Formula & Symmetry & Case & Method & Remark & Result \\
\hline
zinc telluride (ZnTe) & #63 & electrons & r²SCAN + SOC & The undoped crystal's own electrons and holes change the coefficient by 10 μV/K or more up to 10²¹ per cm³ at 300 K, up to 10²¹ at 600 K and up to 10²¹ at 900 K, and the second set's often at heavier doping and lower temperature too. Those values, of which some even have their sign reversed, hang on the overlap, and on giving electrons and holes the same relaxation time. r2SCAN can close a real gap & Seebeck coefficient at 900 K (doping 1e+18 per cm³) 20 μV/K; Seebeck coefficient at 900 K (doping 1e+19 per cm³) 20 μV/K; Seebeck coefficient at 900 K (doping 1e+20 per cm³) 20 μV/K; Seebeck coefficient at 900 K (doping 1e+21 per cm³) 17 μV/K \\
ZrPdSi & Pnma & holes & HSE06 + SOC & - & Seebeck coefficient at 900 K (doping 1e+18 per cm³) -12 μV/K; Seebeck coefficient at 900 K (doping 1e+19 per cm³) -10 μV/K; Seebeck coefficient at 900 K (doping 1e+20 per cm³) 1 μV/K; Seebeck coefficient at 900 K (doping 1e+21 per cm³) 65 μV/K \\
AgAsIn2S2 & #119 & holes & r²SCAN + SOC & The undoped crystal's own electrons and holes change the coefficient by 10 μV/K or more up to 10¹⁹ per cm³ at 600 K and up to 10²⁰ at 900 K, and the second set's often at heavier doping and lower temperature too. Those values, of which some even have their sign reversed, hang on the gap, and on giving electrons and holes the same relaxation time. r2SCAN usually makes a gap too narrow. HSE06 gives these bands a gap of 0.77 eV & Seebeck coefficient at 900 K (doping 1e+18 per cm³) -105 μV/K; Seebeck coefficient at 900 K (doping 1e+19 per cm³) 50 μV/K; Seebeck coefficient at 900 K (doping 1e+20 per cm³) 298 μV/K; Seebeck coefficient at 900 K (doping 1e+21 per cm³) 146 μV/K \\
TeSe5 & C2 & holes & r²SCAN + SOC & The undoped crystal's own electrons and holes change the coefficient by 10 μV/K or more up to 10¹⁸ per cm³ at 900 K, and the second set's often at heavier doping and lower temperature too. Those values hang on the gap, and on giving electrons and holes the same relaxation time. r2SCAN usually makes a gap too narrow. HSE06 gives these bands a gap of 1.28 eV & Seebeck coefficient at 900 K (doping 1e+18 per cm³) 456 μV/K; Seebeck coefficient at 900 K (doping 1e+19 per cm³) 513 μV/K; Seebeck coefficient at 900 K (doping 1e+20 per cm³) 320 μV/K; Seebeck coefficient at 900 K (doping 1e+21 per cm³) 125 μV/K \\
Ba3MoO6 & C2/m & electrons & HSE06 + SOC & - & Seebeck coefficient at 900 K (doping 1e+18 per cm³) -706 μV/K; Seebeck coefficient at 900 K (doping 1e+19 per cm³) -508 μV/K; Seebeck coefficient at 900 K (doping 1e+20 per cm³) -315 μV/K; Seebeck coefficient at 900 K (doping 1e+21 per cm³) -141 μV/K \\
Ca5Nb4O15 & #164 & electrons & r²SCAN + SOC & - & Seebeck coefficient at 900 K (doping 1e+18 per cm³) -795 μV/K; Seebeck coefficient at 900 K (doping 1e+19 per cm³) -596 μV/K; Seebeck coefficient at 900 K (doping 1e+20 per cm³) -398 μV/K; Seebeck coefficient at 900 K (doping 1e+21 per cm³) -201 μV/K \\
BaMgNa2O8P2 & #147 & electrons & HSE06 + SOC & - & Seebeck coefficient at 900 K (doping 1e+18 per cm³) -536 μV/K; Seebeck coefficient at 900 K (doping 1e+19 per cm³) -340 μV/K; Seebeck coefficient at 900 K (doping 1e+20 per cm³) -157 μV/K \\
O6P2Pd & #53 & holes & HSE06 + SOC & The holes are so heavy that they may hop rather than move in bands, which the calculation assumes & Seebeck coefficient at 900 K (doping 1e+18 per cm³) 845 μV/K; Seebeck coefficient at 900 K (doping 1e+19 per cm³) 647 μV/K; Seebeck coefficient at 900 K (doping 1e+20 per cm³) 448 μV/K; Seebeck coefficient at 900 K (doping 1e+21 per cm³) 247 μV/K \\
Cd2P4SiSn & #82 & holes & HSE06 + SOC & - & Seebeck coefficient at 900 K (doping 1e+18 per cm³) 725 μV/K; Seebeck coefficient at 900 K (doping 1e+19 per cm³) 527 μV/K; Seebeck coefficient at 900 K (doping 1e+20 per cm³) 332 μV/K; Seebeck coefficient at 900 K (doping 1e+21 per cm³) 154 μV/K \\
KNO3 phase IV & Pnma & electrons & r²SCAN + SOC & The electrons are so heavy that they may hop rather than move in bands, which the calculation assumes & Seebeck coefficient at 900 K (doping 1e+18 per cm³) -823 μV/K; Seebeck coefficient at 900 K (doping 1e+19 per cm³) -625 μV/K; Seebeck coefficient at 900 K (doping 1e+20 per cm³) -426 μV/K; Seebeck coefficient at 900 K (doping 1e+21 per cm³) -225 μV/K \\
InS & Pnnm & electrons & HSE06 + SOC & - & Seebeck coefficient at 900 K (doping 1e+18 per cm³) -588 μV/K; Seebeck coefficient at 900 K (doping 1e+19 per cm³) -391 μV/K; Seebeck coefficient at 900 K (doping 1e+20 per cm³) -205 μV/K; Seebeck coefficient at 900 K (doping 1e+21 per cm³) -100 μV/K \\
Pt4Sb4Zr3 & #121 & holes & HSE06 + SOC & - & Seebeck coefficient at 900 K (doping 1e+18 per cm³) 704 μV/K; Seebeck coefficient at 900 K (doping 1e+19 per cm³) 509 μV/K; Seebeck coefficient at 900 K (doping 1e+20 per cm³) 314 μV/K; Seebeck coefficient at 900 K (doping 1e+21 per cm³) 135 μV/K \\
As2Ba2OSr2 & #139 & electrons & r²SCAN + SOC & The undoped crystal's own electrons and holes change the coefficient by 10 μV/K or more up to 10¹⁸ per cm³ at 900 K, and the second set's often at heavier doping and lower temperature too. Those values hang on the gap, and on giving electrons and holes the same relaxation time. r2SCAN usually makes a gap too narrow. HSE06 gives these bands a gap of 1.07 eV & Seebeck coefficient at 900 K (doping 1e+18 per cm³) -460 μV/K; Seebeck coefficient at 900 K (doping 1e+19 per cm³) -308 μV/K; Seebeck coefficient at 900 K (doping 1e+20 per cm³) -137 μV/K \\
Ba2SnTe2S2 & P21/m & holes & r²SCAN + SOC & The undoped crystal's own electrons and holes change the coefficient by 10 μV/K or more up to 10¹⁸ per cm³ at 900 K, and the second set's often at heavier doping and lower temperature too. Those values hang on the gap, and on giving electrons and holes the same relaxation time. r2SCAN usually makes a gap too narrow. HSE06 gives these bands a gap of 1.30 eV & Seebeck coefficient at 900 K (doping 1e+18 per cm³) 487 μV/K; Seebeck coefficient at 900 K (doping 1e+19 per cm³) 395 μV/K; Seebeck coefficient at 900 K (doping 1e+20 per cm³) 209 μV/K; Seebeck coefficient at 900 K (doping 1e+21 per cm³) 68 μV/K \\
ilmenite-type calcium stannate & - & holes & r²SCAN + SOC & - & Seebeck coefficient at 900 K (doping 1e+18 per cm³) 908 μV/K; Seebeck coefficient at 900 K (doping 1e+19 per cm³) 710 μV/K; Seebeck coefficient at 900 K (doping 1e+20 per cm³) 512 μV/K; Seebeck coefficient at 900 K (doping 1e+21 per cm³) 313 μV/K \\
Ag2S & P212121 & electrons & HSE06 + SOC & - & Seebeck coefficient at 900 K (doping 1e+18 per cm³) -84 μV/K; Seebeck coefficient at 900 K (doping 1e+19 per cm³) -101 μV/K; Seebeck coefficient at 900 K (doping 1e+20 per cm³) -76 μV/K \\
KLa2NbO6 & C2/m & holes & HSE06 + SOC & The holes are so heavy that they may hop rather than move in bands, which the calculation assumes & Seebeck coefficient at 900 K (doping 1e+18 per cm³) 841 μV/K; Seebeck coefficient at 900 K (doping 1e+19 per cm³) 643 μV/K; Seebeck coefficient at 900 K (doping 1e+20 per cm³) 444 μV/K; Seebeck coefficient at 900 K (doping 1e+21 per cm³) 245 μV/K \\
BrH2Tb & #166 & electrons & hybrid DFT (HSE06) & - & Seebeck coefficient at 900 K (doping 1e+18 per cm³) -790 μV/K; Seebeck coefficient at 900 K (doping 1e+19 per cm³) -592 μV/K; Seebeck coefficient at 900 K (doping 1e+20 per cm³) -394 μV/K; Seebeck coefficient at 900 K (doping 1e+21 per cm³) -204 μV/K \\
pyrochlore O7Pt2Y2 & - & holes & HSE06 + SOC & The holes are so heavy that they may hop rather than move in bands, which the calculation assumes & Seebeck coefficient at 900 K (doping 1e+18 per cm³) 858 μV/K; Seebeck coefficient at 900 K (doping 1e+19 per cm³) 660 μV/K; Seebeck coefficient at 900 K (doping 1e+20 per cm³) 461 μV/K; Seebeck coefficient at 900 K (doping 1e+21 per cm³) 261 μV/K \\
D022 niobium trialuminide & #139 & electrons & HSE06 + SOC & - & Seebeck coefficient at 900 K (doping 1e+18 per cm³) 15 μV/K; Seebeck coefficient at 900 K (doping 1e+19 per cm³) 15 μV/K; Seebeck coefficient at 900 K (doping 1e+20 per cm³) 11 μV/K; Seebeck coefficient at 900 K (doping 1e+21 per cm³) -32 μV/K \\
osmium disilicide (OsSi2) & #12 & electrons & HSE06 + SOC & - & Seebeck coefficient at 900 K (doping 1e+18 per cm³) 58 μV/K; Seebeck coefficient at 900 K (doping 1e+19 per cm³) 32 μV/K; Seebeck coefficient at 900 K (doping 1e+20 per cm³) -142 μV/K; Seebeck coefficient at 900 K (doping 1e+21 per cm³) -91 μV/K \\
Cu2ZnSnS4 & P-42m & holes & HSE06 + SOC & - & Seebeck coefficient at 900 K (doping 1e+18 per cm³) 626 μV/K; Seebeck coefficient at 900 K (doping 1e+19 per cm³) 533 μV/K; Seebeck coefficient at 900 K (doping 1e+20 per cm³) 338 μV/K; Seebeck coefficient at 900 K (doping 1e+21 per cm³) 160 μV/K \\
ordered Hf0.5Ti0.5O2 & #109 & holes & HSE06 + SOC & - & Seebeck coefficient at 900 K (doping 1e+18 per cm³) 725 μV/K; Seebeck coefficient at 900 K (doping 1e+19 per cm³) 527 μV/K; Seebeck coefficient at 900 K (doping 1e+20 per cm³) 331 μV/K; Seebeck coefficient at 900 K (doping 1e+21 per cm³) 153 μV/K \\
strontium zinc tantalate (Sr3ZnTa2O9) & #164 & electrons & r²SCAN + SOC & - & Seebeck coefficient at 900 K (doping 1e+18 per cm³) -688 μV/K; Seebeck coefficient at 900 K (doping 1e+19 per cm³) -491 μV/K; Seebeck coefficient at 900 K (doping 1e+20 per cm³) -303 μV/K; Seebeck coefficient at 900 K (doping 1e+21 per cm³) -156 μV/K \\